DFT results

crystal; case; functional; remark; minimum Br-Y distance between adsorbate Br and surface Y [Å]; largest Δr(Br–H) upon adsorption [Å]
HBr adsorbed on fluorinated bixbyite Y2O3(111), with 3.1 bridging F per nm²; coverage 0.52 per nm², intact; r2SCAN+rVV10; at best metastable, as a reacted form is lower in r2SCAN+rVV10; 3.35; 0.009